DFT results

When CrTi3C2As2 (No. 156) is calculated with DFT-r2SCAN, the net magnetic moment μ is 0.00 Bohr magnetons per atom.
When Th6RuSn2 intermetallic (No. 189) is calculated with DFT-r2SCAN, the ⟨V_Bader⟩(Th) is 28.5 Å3, the ⟨V_Bader⟩(Ru) is 25.9 Å3 and the ⟨V_Bader⟩(Sn) is 32.5 Å3.
We ran DFT-r2SCAN on La2AuSn8 intermetallic (No. 123) and found that its mean atoms-in-molecules (AIM) charge on La is 1.34 e, its mean atoms-in-molecules (AIM) charge on Au is -0.84 e and its mean atoms-in-molecules (AIM) charge on Sn is -0.23 e.
We ran DFT-HSE06 on chromium oxide hydroxide (CrO(OH)) (No. 160) and found that its largest sphere-integrated Cr moment magnitude is 2.45 μ_B.
We ran DFT-r2SCAN on SrAg4In intermetallic (No. 216) and found that its CIE L* is 88, its CIE 1976 a* coordinate is -4, its color parameter b* is 3 and its colour coordinate C* (CIELAB) is 5.
We ran r2SCAN+U on MnVO4·H2O (No. 15) and found that its zz component of the Mn electric-field-gradient tensor in its principal axis system is 1.15 ×10²¹ V/m², its Mn quadrupolar asymmetry parameter ηQ is 0.79, its abs(CQ) for Mn is 9.14 MHz, its maximum manganese nuclear quadrupole resonance (NQR) frequency is 2.50 MHz, its zz component of the V electric-field-gradient tensor in its principal axis system is -1.64 ×10²¹ V/m² and its V quadrupolar asymmetry parameter ηQ is 0.74.
We ran r2SCAN+rVV10 on K2ZrSnTe4 (P2/m) and found that its wavelength of the dip in reflectivity is 520 nm and its R at the reflectance dip is 25 %.
We ran DFT-r2SCAN on BaCa2As2O8 (No. 148) and found that its me* is 0.47 m₀.
We ran DFT-r2SCAN on Pd2La2AsP (No. 187) and found that its total solar absorptance of an opaque surface is 55 %, its luminous transmittance of a 10 nm thick film is 27 %, its hyperbolic bandwidth is 0.00 eV and its average interband contribution to Im(ε) in the 800–2500 nm range is 4.7.
We ran r2SCAN+U on MgMnSnF6 (P312) and found that its n-type DOS effective mass is 0.43 m₀, its NC (300 K) is 7e+18 per cm³, its energy separation to the next conduction band of the same spin is 1.65 eV, its energy separation to the opposite-spin conduction band minimum is 0.23 eV, its hole mass is 2.0 m₀ and its density-of-states mass md* for holes is 2.0 m₀.
We ran DFT-HSE06 on ReCs2Br5F (No. 107) and found that its calculated electronic band gap is 2.86 eV.
When RbAuBr5 (rubidium gold bromide) (No. 15) is calculated with DFT-HSE06, the calculated electronic band gap is 0.00 eV.
We ran DFT-r2SCAN on Y2MgIr2 intermetallic (No. 15) and found that its number of electrons in occupied 4d states per Y atom is 2.1, its occupied Y 4d band center relative to the Fermi level is -2.52 eV, its number of electrons in occupied 5d states per Ir atom is 8.2 and its occupied Ir 5d band center relative to the Fermi level is -2.63 eV.
We ran DFT-r2SCAN on Sc4Se3S2 (C2/m) and found that its imaginary part of the interband dielectric function at 3 eV is 3.9 and its imaginary part of the interband dielectric function at 5 eV is 7.8.
We ran DFT-r2SCAN on WRu3 intermetallic (No. 194) and found that its G is 173 GPa, its Young's modulus is 443 GPa, its Poisson's coefficient ν is 0.28, its crystallographic density Dx is 14.4 g/cc, its bulk modulus is 335 GPa and its A^U is 0.04.
When CaFe2SnO6 (calcium iron tin oxide) (No. 146) is calculated with r2SCAN+U, the average volume per atom is 11.5 Å³/atom.